Calculated properties

Q: What does LAK on r2SCAN geometries give for a Ga atom (bonded to 4 O; 3.84 Å from the defect) at an O vacancy (charge 0; the missing O was bonded to 2 In, 1 Ga and 1 Zn; nearest metals Zn at 1.7 Å, Ga at 1.7 Å, In at 2.6 Å, In at 3.0 Å and In at 3.7 Å) in a-In–Ga–Zn–O with cation ratio In:Ga:Zn = 3:2:1 (remark: such values missed their lab check; a learned potential made the glass)?
A: The C_Q(⁷¹Ga) is -14.7 MHz.

Q: What does a collision-limit estimate on ωB97M-V//PBE0-D3(BJ) give for the gas-phase reaction InH3(NH2Me) → InH3 + MeNH2 (remark: not checked against measurements)?
A: The upper limit of log10 k∞ (k∞ in s⁻¹) at 200 °C is 7.6, the upper limit of log10 k∞ (k∞ in s⁻¹) at 300 °C is 9.2 and the upper limit of log10 k∞ (k∞ in s⁻¹) at 400 °C is 10.3.